First-principles data

PET-MAD-S 1.6 (machine-learned potential) predicts that Ge3Si2Sn (C222_1, #20) has a polycrystalline P-wave velocity of 5.111 km/s, a transverse wave speed c_T in a polycrystalline solid of 2.939 km/s and a θ_D from the mean sound velocity of 338.9 K.